[HSE06-D3(BJ)//r²SCAN+rVV10] amorphous HfO2 with 6.7 OH per 100 Å² of surface, reaction O-H* + Y(MeCp)3 → O-Y(MeCp)2* + MeCpH (Y(MeCp)3 = tris(methylcyclopentadienyl)yttrium), simulation cell cross-section 1.19 nm² (remark: not checked against measurements; one patch of a glass that a learned potential made): reaction energy (from the separated reactants to the separated products) = -1.97 eV